{"compound": "NiCl2(10-14)", "system": "reaction Ni(Me2amd)* + Cl* → Ni vacancy + NiCl(Me2amd)(g) (Me2amd = N,N'-dimethylacetamidinate) at a top Ni atom (originally bonded to 5 Cl), 1.44 nm² cell", "method": "rev-vdW-DF2//r2SCAN+rVV10", "remark": "not checked against measurements; its electronic state is in doubt", "etch product desorption energy [eV]": 2.85}
{"compound": "fcc Cu [111]-tilt asymmetric GB (-9 16 -7)/(-1 1 0) (25.9°)", "method": "r²SCAN", "remark": "not checked against measurements", "grain-boundary energy γ_GB [J m-2]": 0.98}
{"compound": "GaEt3 adsorbed on bare NiAl(110)", "system": "coverage 1.08 per nm², reacted: split into GaC4H10 (on Al and Ni) and C2H5 (on Al and Ni), 1 Ga-C bond opened", "method": "rev-vdW-DF2", "remark": "the same calculation in r2SCAN+rVV10 missed its lab check; other products may be lower", "reactive adsorption energy from the gas (negative if exothermic) [eV]": -1.38}
{"compound": "ruthenium silicide (RuSi)", "space_group": "Pm-3m, no. 221", "system": "suspended (100)-oriented film, 0.44 nm in thickness,, conduction along [011] at 300 K, 3 layers of atoms, each face ending in silicon", "method": "RPBE on rescaled r2SCAN geometries", "remark": "not checked against measurements", "ballistic electrical conductance per unit width with a rigid -0.2 eV shift of the Fermi level [G₀/nm]": 4.86, "ballistic electrical conductance per unit width with a rigid -0.1 eV shift of the Fermi level [G₀/nm]": 4.88, "ballistic electrical conductance per unit width with a rigid +0.1 eV shift of the Fermi level [G₀/nm]": 5.61, "ballistic electrical conductance per unit width with a rigid +0.2 eV shift of the Fermi level [G₀/nm]": 5.47}
{"compound": "H/Si(100) at a coverage of 10.2 nm⁻² (substrate initially bare with p(2×2) buckled dimers)", "system": "recoil ejection of SiH2 from the surface, surface-normal impulse toward the vacuum on all of SiH2, linked to the slab by 2 Si–Si bonds, its Si located 1.27 Å below the uppermost atom, 1.18 nm² cell at 0 K", "method": "PBEsol on r2SCAN geometries", "remark": "the same calculation in r2SCAN missed its lab check on differences between elements' cohesive energies", "energy to remove a neutral SiH2 fragment to infinity without any relaxation [eV]": 5.09}
{"compound": "isolated neutral H–Se atom pair", "system": "in the lowest electronic state located", "method": "scalar-relativistic r2SCAN", "highest occupied molecular orbital energy at a separation of 0.05 Å [eV]": -7.61, "highest occupied molecular orbital energy at a separation of 0.07 Å [eV]": -7.58, "highest occupied molecular orbital energy at a separation of 0.1 Å [eV]": -7.55, "highest occupied molecular orbital energy at a separation of 0.125 Å [eV]": -7.50, "highest occupied molecular orbital energy at a separation of 0.15 Å [eV]": -7.44, "highest occupied molecular orbital energy at a separation of 0.2 Å [eV]": -7.35}
{"compound": "a-SiO2 functionalized with OH at 4.1 groups/nm²", "system": "C atom (in C12H33HfN4; bonded to 3 H and N; C-N 1.44 Å; one of 3 alike) of reacted Hf(NEtMe)4 (turned into C12H33HfN4 (with H from the slab, on O)), 0.69 nm⁻² coverage", "method": "PBEsol ΔSCF on r2SCAN+rVV10 geometries", "remark": "not checked against measurements; one small patch, and a learned potential made the glass; the surface is metastable, as it has a lower form; other products may be lower", "C 1s core-electron binding energy (CEBE) relative to that of C with 3 H and one N as bonded neighbors in the free TEMAH molecule [eV]": -0.91}
{"compound": "fluorinated α-Al2O3(0001) with 15.3 F/nm²", "system": "reaction Al* + 3 F* + 2 Zn(C2H5)2(g) → Al vacancy + AlF(C2H5)2(g) + 2 ZnF(C2H5)(g) at a top Al atom (originally bonded to 3 O and 3 F), cell area 1.37 nm²", "method": "RPBE//r2SCAN+rVV10", "remark": "r2SCAN+rVV10 missed its lab check on which materials etch", "overall ΔE per removed atom [eV]": 3.68}
{"compound": "rutile TiO2", "system": "(001) film clamped to the lattice of IrO2, space group P42/mnm", "method": "r2SCAN+rVV10", "remark": "not checked against measurements", "average Ti–ligand bond length [angstrom]": 1.939, "minimum bond length around Ti [angstrom]": 1.923, "CN_eff(Ti)": 6, "largest deviation of Ti from its ideal lattice site [angstrom]": 0.00, "largest deviation of O from its ideal lattice site [angstrom]": 0.01}
{"compound": "gas-phase reaction [Y(OSiMe3)3]2 → 2 Y(OSiMe3)3", "method": "a collision-limit estimate on PBE0-D3(BJ)", "remark": "not checked against measurements", "common logarithm of an upper bound on the high-pressure-limit rate constant in s⁻¹ at 200 °C": -8.4, "common logarithm of an upper bound on the high-pressure-limit rate constant in s⁻¹ at 300 °C": -2.3, "common logarithm of an upper bound on the high-pressure-limit rate constant in s⁻¹ at 400 °C": 2.0}
{"compound": "single Zn atom on a pristine graphene monolayer without a substrate", "system": "at the energy maximum along the penetration reaction coordinate", "method": "r2SCAN+rVV10", "atom-to-midplane distance of the sheet [angstrom]": 1.42, "Bader charge on the Zn atom [e]": 0.94, "Hirshfeld-partitioned spin magnetization on Zn [Bohr magnetons]": 0.00, "total magnetic moment [Bohr magnetons]": 0, "shortest Zn-C distance [angstrom]": 1.93, "deformation energy of the sheet [eV]": 12.59}
{"compound": "gaseous NbI2", "system": "name: niobium diiodide", "method": "ωB97M-V without VV10//ωB97X-D3(BJ)", "dipole moment [D]": 0.53}
{"compound": "the reaction CH3CH2OH* → CH3CHOH* + H* on Ru(0001)", "method": "r2SCAN+rVV10//rev-vdW-DF2", "remark": "the same calculation in rev-vdW-DF2 missed its lab check", "forward activation barrier from the adsorbed reactant [eV]": 0.63, "apparent activation energy relative to the gas-phase reactant [eV]": -0.39}
{"compound": "oxygen interstitial in a-Ga2O3", "system": "at a site where it rests at charge 0 as a peroxide ion, with O bonded to Ga at 2.14 Å, Ga at 2.16 Å, and O bonded to Ga at 1.84 Å, Fermi level at the conduction band minimum, against ½O2", "method": "r²SCAN", "remark": "a learned potential made the glass; not checked against measurements, and a related check on crystals missed; a single hole may be bound too weakly; one site in one model", "charged-state formation energy (q = -1) [eV]": -0.80}
{"compound": "dissociation of adsorbed SiHN(CH3)2 into adsorbed SiN(CH3)2 and an adsorbed H atom on Ni-terminated δ-Ni2Si(100) (axes b < a < c)", "method": "rev-vdW-DF2", "silicon-hydrogen distance in the activated complex (bond being broken) [angstrom]": 2.37, "magnitude of the imaginary vibrational wavenumber at the saddle point, slab kept rigid [cm^-1]": 484, "q_ads(TS), net Bader charge [e]": 0.41, "ZPE correction to E_a,fwd [eV]": -0.06}
{"compound": "zinc-blende ZnSe", "space_group": "F-43m, no. 216", "system": "In replacing Zn (InZn)", "method": "r²SCAN", "minimum In–Se interatomic distance in charge state +1 [angstrom]": 2.55, "indium displacement from the lattice site in the +1 charge state [angstrom]": 0.03}
{"compound": "underdense amorphous InGaZnO4 of density 5.24 g/cm³", "system": "Zn atom (with a share of the trapped electrons; neighbours O at 1.95, 1.97 and 1.99 Å; nearest metal Ga at 2.44 Å; 1.52 Å from the defect) at an O vacancy (charge 0; the missing O was bonded to 2 Ga and 1 Zn; nearest metals Zn at 1.5 Å, Ga at 1.5 Å, Ga at 2.6 Å, In at 3.3 Å and In at 3.8 Å)", "method": "LAK ΔSCF on r2SCAN geometries", "remark": "not checked against measurements; a learned potential made the glass; includes a lasting rearrangement of the glass", "XPS chemical shift ΔE_b of the Zn 2p level relative to its mean in the defect-free film [eV]": -0.55}
{"compound": "rock-salt TiC", "space_group": "Fm-3m, no. 225", "system": "Pt replacing Ti (PtTi)", "method": "r²SCAN", "remark": "not checked against measurements", "Ω_rel [Å^3]": 1.0, "formation energy sensitivity to equibiaxial tensile strain in the (001) plane, ∂E_form/∂ε [meV/%]": -24, "∂E_form/∂ε for [100] uniaxial loading with free lateral relaxation, tensile strain positive [meV/%]": -10}
{"compound": "gas-phase reaction RuO2 → RuO + O", "method": "optB88-vdW//PBE0-D3(BJ)", "remark": "not checked against measurements; spin-orbit coupling is treated only roughly", "Δ_rH(298 K) [kJ/mol]": 590.6}
{"compound": "fluorine interstitial defect in a-Ga-Zn-O, Ga/Zn = 5/1", "system": "site of a twofold-coordinated fluoride anion at charge -1, F–Ga and F–Zn distances of 1.96 and 2.04 Å respectively, Fermi energy at the conduction band edge, with respect to ½F2", "method": "HSE", "remark": "a learned potential made the glass; not checked against measurements; one site in one model", "charged-state formation energy (q = -1) [eV]": -3.68}
{"compound": "wurtzite Al0.75Sc0.25N with Y on 16.7% of the cation sites", "system": "(0001) film at -3% biaxial strain, one quasi-random Al28Sc12Y8N48 cell, uniform polarization reversal through the layered hexagonal structure", "method": "r²SCAN", "c-axis spontaneous polarization, half the polarization change on switching [μC/cm²]": 119.2}
{"compound": "a-Al2O3 on a-SiO2", "system": "Al atom (bonded to 3 O at 1.73 to 1.88 Å; 1.6 Å from the defect's centre; 1.1 Å into the amorphous Al2O3 from the interface) at an O vacancy (charge 0; 1.2 Å into the amorphous Al2O3 from the interface) in a stack", "method": "r2SCAN ΔSCF on HSE06 geometries", "remark": "atoms' shifts narrowly missed their lab check; one small model of the interface; the frozen core made Al's shifts 12% off in test molecules", "ΔBE(Al 2p) vs. the interior mean of defect-free amorphous Al2O3 [eV]": -1.02}
{"compound": "V_O with added S near the a-Al2O3/a-InGaZnO4 interface", "system": "distance from interface 2 into the amorphous InGaZnO4: 0.7 Å", "method": "r²SCAN", "remark": "one site in one model; not checked against measurements", "binding energy with respect to atomic S (positive = exothermic binding), q = +1 → +1 [eV]": 4.31, "binding energy with respect to atomic S (positive = exothermic binding), q = 0 → 0 [eV]": 5.03}
{"compound": "molybdenum silicide (MoSi2)", "space_group": "I4/mmm, no. 139", "system": "freestanding 0.82-nm-diameter nanowire oriented along the [110] direction, 18 atoms/cell, cell formula Mo6Si12, 300 K, I ∥ wire axis", "method": "r²SCAN", "remark": "not checked against measurements; magnetic here, unlike the bulk, perhaps spuriously; functionals differ widely on its moments; its moments gain little, and may vanish with more k-points", "G_ball [G₀]": 4.37, "Sharvin conductance per unit cross section G_Sh/A [×10¹⁵ S/m²]": 0.637, "ballistic G/A as a fraction of the bulk value": 5.66, "(σ/τ)/(σ/τ)_bulk at equal constant τ": 4.86, "ratio of majority-spin to total ballistic conductance [%]": 53}
{"compound": "SiMe2(NMe2)2 adsorbed on hydroxylated anatase TiO2(001), with 4.7 terminal OH per nm²", "system": "coverage 0.78 per nm², intact", "method": "r2SCAN+rVV10", "remark": "the real surface's reconstruction is left out; at best metastable, as a reacted form is lower in r2SCAN+rVV10", "Bader net charge on the adsorbed molecule or its fragments [e]": 0.15, "vacuum level shift upon adsorption [eV]": -0.78}
{"compound": "Br-Ge(100) surface (2×1, 1 Br on each dimer atom)", "system": "etch step (*Ge)GeBr3 → *GeBr + GeBr2(g) (GeBr2 leaving; once the site has reacted with 2 Br2), in-plane cell area of 1.28 nm²", "method": "r2SCAN+rVV10", "remark": "includes the strain of a crowded layer; may include the relief of strain in an etched pit; other bonds change too", "outward surface dipole change per cell from before to after the step, with any gas-phase product removed [e Å]": 0.11}
{"compound": "intermediate of the gas-phase ligand exchange Hf(N(CH3)2)4 + BH3 → HfH(N(CH3)2)3 + BH2N(CH3)2", "system": "singlet, both breaking and forming bonds present", "method": "r2SCAN-D4//ωB97X-D3(BJ)", "remark": "not checked against measurements", "ΔH_298 with respect to the isolated reactants [kJ/mol]": -215.6}
{"compound": "Σ5 [001](310) symmetrical tilt boundary in face-centered cubic gold", "method": "PBEsol with spin–orbit coupling + Landauer transport", "remark": "the same calculation in r2SCAN missed its lab check", "RA product [fΩ m²]": 0.265, "mean electron reflectance [%]": 19.0, "areal Landauer conductance [×10¹⁵ S/m²]": 0.7192}
{"compound": "amorphous multicomponent oxide with In, Ga and Zn cations in a mole ratio of 2:2:1", "system": "O atom (bonded to 1 In, 1 Ga and 1 Zn; 3.74 Å from the defect) at interstitial H (charge -1; as a hydroxyl; nearest metals Ga at 2.4 Å, In at 2.4 Å, Zn at 2.5 Å, Zn at 2.7 Å and In at 3.1 Å)", "method": "r²SCAN", "remark": "such values missed their lab check; a learned potential made the glass; metals trap two of the electrons, and in HSE06 such forms are almost never as stable as charge +1; includes a lasting rearrangement of the glass", "nuclear quadrupole coupling constant C_Q of ¹⁷O [MHz]": 5.86, "quadrupolar asymmetry": 0.45}
{"compound": "hydroxylated (-111) surface of monoclinic HfO2 with 2.3 terminal OH/nm² and 2.3 bridging OH/nm²", "system": "band of the O-H stretch of OH bonded to two Hf (one mode per cell) at the reacting site before the step O-H* + O-HfCl3* → (O)2HfCl2* + HCl (earlier: HfCl4 binds at O-H and loses Cl as HCl), simulation cell of 1.3 nm²", "method": "GGA-PBEsol", "remark": "not checked against measurements", "IR intensity per cell with the field normal to the surface [km/mol]": 0.3}
{"compound": "gas-phase reaction GeMe3(nBu) → GeHMe3 + C4H8", "system": "C4H8: 1-butene", "method": "transition-state theory on ωB97M(2)//PBE0-D3(BJ)", "remark": "not checked against measurements", "log10 of the HPL rate constant k∞ in s⁻¹ at 200 °C": -29.1, "log10 of the HPL rate constant k∞ in s⁻¹ at 300 °C": -21.6, "log10 of the HPL rate constant k∞ in s⁻¹ at 400 °C": -16.4}
{"compound": "beta-Si3N4", "system": "complex formed by a Si vacancy and Ge replacing Si (VSi–GeSi), charge -1, spin 1/2, about C1 symmetry, nucleus: N with 1 N at 1.48 Å, 1 Si at 1.76 Å and 1 Ge at 1.80 Å, part of the defect, 4.04 Å from the atom with the most spin", "method": "PBEsol on HSE06 geometries", "remark": "the sign means little, as η is near 1", "C_Q(¹⁴N) [MHz]": -6.54}